tetragonal Nb2CN [P4/mmm], +4.5% shear strain between [001] and [110]; optB88-vdW; avg. Fermi velocity v_F 7.394 10⁵ m/s; strain-induced change in total energy 9.172 meV per atom; τ 5.913 GPa